Simulation summary

Within r2SCAN meta-GGA, Sc2Pt2Zn intermetallic (P4/mbm, No. 127) is found to have a states at the Fermi level per eV per atom of its element (Sc 3d) of 0.96, a states at the Fermi level per eV per atom of its element (Pt 5d) of 0.16 and a states at the Fermi level per eV per atom of its element (Zn 3d) of 0.007.

Within r2SCAN meta-GGA, SrCuScSe3 (strontium copper scandium selenide) (P21/m, No. 11) is found to have a shear modulus of 31.3 GPa, a Young's modulus of 78.9 GPa, a Poisson ratio of 0.26, a density of 5.09 g/cm³, a hydrostatic bulk modulus of 53.9 GPa and a universal anisotropy index of 0.53.